Calculated properties

1. 3C-GaP, As_{Ga} center, electrically neutral, 1x10^20 defects/cc: PBEsol (partly with r2SCAN force constants) + T-matrix and Boltzmann transport (remark: the same calculation in r2SCAN missed its lab check; from a small supercell, whose images affect the defect strongly; the force constants are rough) lattice thermal conductivity at 300 K (with only the defect's mass change) 95.8 W/(m K), lattice thermal conductivity at 300 K (with only the defect's force-constant change) 27.1 W/(m K)
2. slab model of the tetragonal HfO2 (101) surface (P42/nmc, free-standing, 6 cation layers), indices referred to a 3.6 × 3.6 × 5.2 Å cell, clean surfaces, 2 In substituting for Hf and 1 O vacancy per 45 Å² surface cell, dopants in the top cation layer: LDA on r2SCAN+rVV10 geometries (remark: the same calculation in r2SCAN+rVV10 missed its lab check; includes the doped film's leaving its phase; the doped film is only metastable with the dopants in the middle) segregation energy from the film's middle (negative if favorable) -1.305 eV per In